According to SCAN, a neutral hydrogen interstitial defect (H(i)) in rhombohedral CrF3 in R-3c, No. 167 (Cr-rich case, periodic cell with 32 atoms) (remark: doubtful: it includes the strain energy of another functional's geometry) has a ΔEf of 1.83 eV.
At the LDA level, a two-dimensional crystal of Bi4Sb2Te9 shows an ionization energy of 5.39 eV.
According to LDA, a neutral nickel-site vacancy (VNi) in tetragonal NiAl2 in I4/mmm, No. 139 (periodic cell with 27 atoms) has a density of electronic states g(E) within roughly 0.4 eV on either side of the Fermi level of 0.286 states/eV per atom.
At the HSE06@PBE level, a (010) slab of monoclinic BaNCSCl in P21/m, No. 11 (6.9-Å-thick slab) shows a calculated smallest direct gap of 5.104 eV.
At the PBE level, monoclinic TiPdSi2 in P21/m, No. 11 shows an a of 4.910 angstrom, a lattice constant b of 3.539 angstrom, a unit-cell parameter c of 6.998 angstrom, a crystal density of 5.760 g/cm^3, a mean nearest-neighbour distance of 2.438 angstrom and a conventional unit cell angle β of 93.70 degrees.
At the PET-OMat-S (machine-learned potential) level, a neutral Cr-on-Si antisite in CrSi2 in I4/mmm (27-atom cell, Cr-rich) shows a ΔEf of 1.02 eV.
At the LAK level, a (100) slab of tetragonal ZrO2 in P42/nmc, No. 137 (9.1-Å-thick slab) (remark: doubtful: it includes the strain energy of another functional's geometry) shows a specific surface energy of 1.64 J/m^2. When ZrO2 (tetragonal, P42/nmc) is measured, the mean surface energy is 0.9 J/m² (powder, nanostructure, surface enthalpy, nanocrystalline, area from XRD crystallite size, oxide melt solution calorimetry).
At the RPBE level, the (11-20) surface of Cd2NF in R-3m (5.2 Å film) (remark: doubtful: it includes the strain energy of another functional's geometry) shows a specific surface energy of 0.95 J/m^2.
At the PBE level, a neutral S-on-Cd antisite (site 3 of 3) in MgCd3Zn2S6 in P1 (24-atom cell) shows a mean outward NN displacement Δr around the defect of 0.020 angstrom and a largest atomic shift in the host crystal of 0.225 angstrom.
According to SevenNet-0 (machine-learned potential), monoclinic Ga2Al2SiO8 in Cm, No. 8 has an E_form of -2.49 eV per atom.
According to PET-OMat-S (machine-learned potential), a (001) slab of monoclinic Co3Se4 (5.3-Å-thick slab) has a specific surface energy of 0.69 J/m^2.
According to LDA, the (11-20) surface of InAlSb2 in R3m (6.7 Å film) has an ionization energy of 4.96 eV.